Calculations on the initial uptake of tetrakis(tert-butoxo)hafnium after the inhibitor (dimethylamino)trimethylsilane (100 Pa; a full layer wherever it stays) on bare copper(111) versus amorphous HfO2, OH coverage 6.7 nm⁻² (precursor partial pressure 10 Pa) with transition-state theory on optB88-vdW//r²SCAN+rVV10 (no better than guessing on published processes) (remark: r2SCAN+rVV10 missed its lab check on sticking probabilities; first steps on ideal surfaces, not a film's selectivity; one patch of a glass that a learned potential made; the limits are for a further step that takes 1 s or no time; this approach missed its lab check on selectivity; uptake on HfO2 is rough) yield a lower limit of log10 of the uptake rate on Cu(111) over that on HfO2 (250 °C) of 7.6 and a upper limit of log10 of the uptake rate on Cu(111) over that on HfO2 (250 °C) of 10.6.